Relaxed structures from a DFT study of C on Al's site next to F on O's site in Al2O3 (R-3c)

They can include metastable forms, forms that only their symmetry keeps from distorting, and reference structures, such as a clean host or a free molecule. Many lattices were held, and may come from another functional. Learned potentials proposed many of the starting structures, and made any amorphous part.

A supercell with the defect (75 Al, 1 C, 1 F and 113 O atoms, charge +3, net moment 1 μB), relaxed in HSE06:
190
Lattice="4.7596 10.9917 -4.3321 7.1393 -9.6178 -4.3321 -11.8989 -1.374 -4.3321" pbc="T T T"
Al 0.001 0.003 -11.085
Al 0.008 -2.757 -10.599
Al -2.366 1.409 -10.613
Al 2.368 1.375 -10.582
O -3.128 -5.38 -9.754
O -0.923 -4.14 -9.757
O -0.729 -1.279 -9.765
O -3.337 0.049 -9.804
O -0.713 1.282 -9.786
O -0.911 4.143 -9.752
O -3.096 5.398 -9.755
O 1.647 -2.873 -9.738
O -3.082 -2.833 -9.714
O 4.022 -1.271 -9.729
O 1.45 -0.009 -9.736
O 6.208 -0.005 -9.738
O 4.022 1.259 -9.734
O -3.101 2.873 -9.747
O 1.655 2.878 -9.75
Al -2.381 -1.254 -8.984
Al -4.786 -5.499 -8.909
Al 0.018 -5.514 -8.925
Al 2.372 -1.385 -8.907
Al 7.133 -1.372 -8.898
Al 4.761 2.748 -8.905
Al -4.748 2.783 -8.912
Al 0.005 2.755 -8.923
Al -2.399 6.869 -8.898
Al -2.402 -4.2 -8.501
Al -4.841 0.102 -8.485
Al -4.756 -8.233 -8.412
Al 2.395 -4.136 -8.44
Al -0.006 0.006 -8.444
Al 4.744 -0.006 -8.404
Al 9.523 0.005 -8.403
Al -2.365 4.133 -8.433
Al 2.384 4.108 -8.419
Al -4.763 8.242 -8.416
O -3.978 -1.412 -7.789
F -1.553 -2.76 -7.655
O -1.677 -0.094 -7.731
O -3.835 -9.612 -7.584
O -1.652 -8.356 -7.576
O -6.41 -8.334 -7.591
O 0.736 -6.774 -7.588
O -4.024 -6.727 -7.579
O -6.202 -5.459 -7.57
O -1.45 -5.494 -7.588
O 3.313 -5.518 -7.604
O 0.744 -4.264 -7.59
O 5.481 -4.219 -7.585
O -6.454 -2.636 -7.575
O 3.077 -2.641 -7.567
O 7.871 -2.629 -7.575
O 5.679 -1.367 -7.565
O 10.444 -1.375 -7.587
O -6.434 -0.11 -7.583
O 3.078 -0.122 -7.572
O 7.868 -0.112 -7.573
O -4.009 1.434 -7.551
O 0.718 1.491 -7.584
O 5.491 1.474 -7.566
O 10.247 1.495 -7.59
O -6.196 2.732 -7.579
O 3.303 2.742 -7.579
O -1.44 2.764 -7.597
O 8.066 2.77 -7.61
O -4.009 3.987 -7.576
O 0.737 4.024 -7.585
O 5.491 4.002 -7.587
O -6.407 5.601 -7.581
O -1.638 5.628 -7.597
O 3.123 5.606 -7.573
O -3.845 6.857 -7.582
O 0.95 6.906 -7.619
O -6.411 8.128 -7.587
O -1.699 8.138 -7.561
O -4.044 9.728 -7.573
O -3.987 -4.173 -7.541
O 0.851 -1.389 -7.537
Al 2.389 -6.883 -6.754
Al -4.85 -2.756 -6.763
Al 9.533 -2.749 -6.773
Al -2.3 1.344 -6.849
Al 7.161 1.402 -6.787
Al -7.127 -6.852 -6.746
Al -2.371 -6.871 -6.741
Al 0.069 -2.828 -6.748
Al 4.748 -2.739 -6.745
Al -7.147 1.376 -6.737
Al 2.363 1.378 -6.744
Al -4.76 5.476 -6.747
Al 0.006 5.5 -6.742
Al 4.77 5.465 -6.713
Al -2.417 9.623 -6.705
Al -4.733 -5.491 -6.25
Al 0.011 -5.528 -6.269
Al 4.758 -5.481 -6.262
Al -7.172 -1.365 -6.254
Al 2.365 -1.355 -6.253
Al 7.151 -1.384 -6.258
Al -9.516 2.746 -6.263
Al -4.742 2.714 -6.255
Al 4.744 2.742 -6.262
Al 0.004 2.76 -6.27
Al 7.149 6.868 -6.252
Al 2.368 -9.629 -6.221
Al -2.393 6.863 -6.245
Al 2.391 6.869 -6.218
O -3.025 -2.504 -5.46
O 4.024 -9.732 -5.415
O 1.651 -8.132 -5.43
O 6.407 -8.119 -5.415
O -0.92 -6.864 -5.412
O 3.835 -6.872 -5.447
O -3.084 -5.568 -5.413
O 1.653 -5.598 -5.423
O 6.404 -5.598 -5.409
O -5.405 -3.957 -5.394
O -0.717 -3.972 -5.428
O 4.019 -4.001 -5.421
O -8.059 -2.749 -5.412
O 1.376 -2.702 -5.389
O 6.216 -2.736 -5.401
O -10.252 -1.488 -5.423
O -5.454 -1.511 -5.431
O 4.011 -1.484 -5.414
C -2.375 -1.381 -5.438
O -1.083 -1.388 -5.41
O -3.032 -0.268 -5.427
O -7.869 0.108 -5.405
O 1.606 0.109 -5.409
O 6.421 0.095 -5.37
O -5.66 1.332 -5.413
O -0.955 1.348 -5.431
O -10.442 1.385 -5.409
O 3.823 1.364 -5.416
O -3.093 2.524 -5.411
O -7.859 2.626 -5.42
O 1.642 2.634 -5.413
O 6.4 2.662 -5.424
O -5.472 4.21 -5.422
O -0.734 4.232 -5.424
O 4.031 4.23 -5.412
O -3.299 5.477 -5.423
O 1.453 5.503 -5.422
O 6.223 5.501 -5.409
O -0.723 6.764 -5.427
O 4.038 6.757 -5.413
O 1.652 8.356 -5.411
O 6.404 8.36 -5.434
O 3.835 9.622 -5.416
Al 4.758 -8.231 -4.581
Al 2.388 -4.132 -4.569
Al -9.527 0 -4.565
Al 4.722 -0.006 -4.561
Al -2.374 4.119 -4.585
Al 2.376 4.124 -4.575
Al 4.765 8.242 -4.57
Al -2.308 -4.175 -4.513
Al -4.837 -0.037 -4.511
Al 0.005 0.085 -4.513
Al 2.38 -6.857 -4.101
Al 4.738 -2.748 -4.102
Al -7.155 1.369 -4.087
Al 2.379 1.391 -4.088
Al -0.006 5.5 -4.088
Al 4.766 5.487 -4.079
Al -4.853 -2.757 -3.987
Al 0.045 -2.82 -3.986
Al -2.337 1.454 -4.025
O 3.121 -5.376 -3.257
O 3.083 -2.855 -3.264
O 0.68 -1.256 -3.284
O -4.011 1.214 -3.295
O 3.112 5.38 -3.252
O 0.937 -4.162 -3.234
O -1.63 -2.852 -3.247
O -4.039 -1.296 -3.245
O -6.226 -0.017 -3.239
O -1.482 0.021 -3.246
O 3.278 0.003 -3.247
O 0.72 1.276 -3.239
O -1.624 2.893 -3.243
O 3.105 2.863 -3.247
O 0.925 4.132 -3.249
Al -2.382 -1.37 -2.353
Al 2.365 -1.371 -2.406
Al 0.016 2.774 -2.383
Al -0.007 0.016 -1.887
